DFT-HSE06 run on an N dangling bond (backed by two Si) with added F near the interface of Si3N4 on the polar faces of GaN, 2.5 Å into the amorphous Si3N4 from interface 2, the N face, (000-1), of GaN against Si3N4 (remark: one site in one model; the site was built around H, so may be tight; a lower structure may be missing; the passivant doesn't stay bonded at the defect; the defect moves or rebonds away from this site; not checked against measurements) finished: binding energy (positive if bound) relative to interstitial F 4.7 Å into the amorphous Si3N4 (Fermi level at the VBM of GaN) = 5.40 eV, binding energy (positive if bound) relative to interstitial F 4.7 Å into the amorphous Si3N4 (Fermi level at mid-gap of GaN) = 3.02 eV, binding energy (positive if bound) relative to interstitial F 4.7 Å into the amorphous Si3N4 (Fermi level at the CBM of GaN) = -0.29 eV